Computed values

With PBEsol on HSE06 geometries, we obtain for a substitutional Ge impurity at the Ga site next to interstitial F in wurtzite GaN (charge +1, spin 1/2, about C1 symmetry, nucleus: Ga with 4 N at 1.94 to 2.00 Å, 1.94 Å from the atom with the most spin) (remark: this charge is never the stable one) a ⁶⁹Ga quadrupole coupling constant of -17.1 MHz and a spin-up minus spin-down electron count in the atom's Voronoi cell of -0.004 electrons.